Simulation summary

We ran r2SCAN with spin–orbit coupling on InTl3Br4 [I4/mmm] and found that its SOC-induced valence-band spin splitting is 0.00 meV, its VB spin-splitting coefficient α is 0.00 eV Å, its conduction-band spin splitting is 0.00 meV and its conduction band spin splitting parameter αc is 0.00 eV Å. We ran DFT (r2SCAN) on Ca2Ni3Ge [R-3m] and found that its Ni 3d PDOS per atom integrated over occupied states is 9.0, its mean energy of the filled nickel 3d states measured from the Fermi level is -1.78 eV, its Ge 4s PDOS per atom integrated over occupied states is 1.6, its mean energy of the filled germanium 4s states measured from the Fermi level is -9.27 eV, its Ge 4p PDOS per atom integrated over occupied states is 3.6 and its mean energy of the filled germanium 4p states measured from the Fermi level is -3.50 eV. We ran r2SCAN+rVV10 on FeK4P2S8 [P-1] and found that its mean K Bader volume is 21.5 Å^3, its mean Fe Bader volume is 14.5 Å^3, its mean P Bader volume is 10.6 Å^3 and its mean S Bader volume is 32.3 Å^3. We ran DFT (r2SCAN) on Sr8Rh2Pd [P-1] and found that its stiffness coefficient c45 is 0.8 GPa, its stiffness coefficient c46 is 0.1 GPa and its stiffness coefficient c56 is -1.3 GPa. When LiSiH6I [P1] is calculated with r2SCAN+rVV10, the nearest-neighbour H–H distance is 0.75 Å, the Si–H nearest-neighbor distance is 1.48 Å, the Li–H nearest-neighbor distance is 2.11 Å and the Li–I nearest-neighbor distance is 2.69 Å. When PtLa2Ge3 [Fmmm] is calculated with DFT (r2SCAN), the λ_dip (reflectance) is 470 nm and the R at the reflectance dip is 44 %. When Y2AsO [Pmmn] is calculated with DFT (r2SCAN), the Bader partial charge averaged over Y sites is 1.80 e, the Bader partial charge averaged over As sites is -2.12 e and the Bader partial charge averaged over O sites is -1.47 e. When ZnPt2Sc3 [P-3m1] is calculated with DFT (r2SCAN), the λ_dip (reflectance) is 440 nm and the R at the reflectance dip is 24 %. When AlCuPdTi [F-43m] is calculated with DFT (r2SCAN), the real part of the relative permittivity at 633 nm is 1.7 and the imaginary part of the dielectric constant at a wavelength of 633 nm is 16. We ran r2SCAN shifted to the HSE06 gap on SnCaBa [P63mc] and found that its n∞ is 4.04, its high-frequency dielectric constant is 16.3, its refractive index at 589 nm is 3.73, its long-wavelength birefringence is 0.073, its Δn at 589 nm is 0.973 and its energy at which direct absorption first reaches 1 per micrometre is 0.75 eV. We ran DFT (r2SCAN) on Ru2La2B2C [C2/m] and found that its size of the Ru NMR quadrupolar coupling CQ is 55.6 MHz, its Ru NQR frequency ν_NQR (highest line) is 14.9 MHz, its electric field gradient Vzz at B is -1.05 ×10²¹ V/m², its ηQ(B) is 0.82, its size of the B NMR quadrupolar coupling CQ is 1.03 MHz and its B NQR frequency ν_NQR (highest line) is 0.572 MHz. We ran r2SCAN+rVV10 on C26H14Cl2N2O4 [P-1] and found that its stiffness coefficient c11 is 16.1 GPa, its stiffness coefficient c12 is 9.8 GPa, its stiffness coefficient c13 is 5.8 GPa, its stiffness coefficient c22 is 16.4 GPa, its stiffness coefficient c23 is 15.1 GPa and its stiffness coefficient c33 is 244 GPa.